DFT results

## Zn3SSe2 (100) surface (I-4m2, #119), slab thickness = 3.9 Å
HSE06 results
theoretical electronic band gap: 3.48 eV

## titanium tungsten molybdenum telluride (Ti2WMoTe8) (P-6m2, #187), neutral molybdenum vacancy (VMo), 48-atom cell, μi = μi(pure element)
vdW-DF-cx results
remark: doubtful: it includes the strain energy of another functional's geometry
E_form: 3.06 eV

## Co2Cu2Al intermetallic (I4/mmm, #139)
SevenNet-l3i5 (machine-learned potential) results
remark: doubtful: it relaxed to a cell whose proportions differ from the given one's by over 8%
GH: 66.01 GPa
Hill-averaged Young's modulus: 174.9 GPa
C11: 204.9 GPa
C12: 156.8 GPa
C13: 146.6 GPa
C33: 189.2 GPa

## ZrTiSn intermetallic (I4/mmm, #139), (100) surface plane, slab thickness = 7.9 Å
HSE06 results
magnetization M: 0.57 μ_B/atom